First-principles data

compound  space group  system  theory  remark  ΔEf [eV]
NbCo2Al  P4/mmm  neutral Co-on-Nb antisite, 32-atom cell, from the pure elements  r2SCAN  doubtful: it includes the strain energy of another functional's geometry  0.3
ordered MoSe1.5Te0.5  P-3m1  neutral Te monovacancy (V_Te), 36-atom host supercell, chemical potentials taken from the elemental phases  PBE+D3(BJ)  -  2.3
ordered Ba0.5Ca0.5Ga2O4  Imm2  neutral H at an interstitial site (H_i), 28-atom host supercell, chemical potentials taken from the elemental phases  PBEsol  -  1.5
ordered NbS1.5Se0.5  P3m1  neutral S monovacancy (V_S) (site 1 of 3), 24-atom host supercell, chemical potentials taken from the elemental phases  PET-MAD-S 1.6 (machine-learned potential)  doubtful: it includes the strain energy of another functional's geometry  2.7
ordered Si0.5Ge0.5  Cm  neutral Ge-on-Si antisite (Ge_Si) (site 4 of 5), Ge-rich limit, 30-atom supercell  LDA  doubtful: it includes the strain energy of another functional's geometry  0.0
GaAl5N6  Cm  neutral Ga-on-Al antisite (Ga_Al) (site 1 of 5), 36-atom host supercell, chemical potentials taken from the elemental phases  SevenNet-l3i5+D3(BJ) (machine-learned potential)  -  1.9
ordered Ge0.5Si0.5O2  Pc  neutral H at an interstitial site (H_i), 24-atom host supercell, chemical potentials taken from the elemental phases  PBE  -  1.8
TaMo3S4Se4  P3m1  neutral Mo-on-Se antisite (Mo_Se) (site 2 of 4), 36-atom host supercell, chemical potentials taken from the elemental phases  rev-vdW-DF2  -  4.3
YSc2InN4  R3m  neutral Sc monovacancy (V_Sc) (site 1 of 2), 32-atom host supercell, chemical potentials taken from the elemental phases  PBEsol  -  9.8
As2Se3  -  neutral Se-on-As antisite (6-fold site) in a sheet, 30-atom cell, Se-rich  LDA  doubtful  1.0
Ge3N4  I-43d  neutral native Ge interstitial (Ge_i), N-rich limit, 28-atom supercell  PBE+D3(BJ)  -  7.2
Ge5Si  P3m1  neutral Si vacancy, 24-atom cell, Ge-rich  r2SCAN  doubtful: it includes the strain energy of another functional's geometry  2.7